Computed values

Task: estimate the rev-vdW-DF2 result for ScBr3* dissociation to ScBr2* + Br* on the Al3Sc(111) surface exposing both Al and Sc.
Answer: Sc–Br distance in the transition state, breaking bond 4.55 angstrom, absolute value of the transition-state imaginary frequency, frozen slab 34 cm⁻¹, net adsorbate charge at the transition state from Bader analysis -0.60 e and ΔE_ZPE‡ for the forward reaction -0.01 eV